DFT results

According to PBEsol+SOC, Mg3BN3 (P63/m) has a computed widest gap near the Fermi level of 2.087 eV and a computed gap between filled and empty levels of 2.087 eV.

At the HSE06 level, Rh12Sn12SbS11 (P1) shows a computed widest gap near the Fermi level of 0.241 eV and a computed gap between filled and empty levels of 0.000 eV.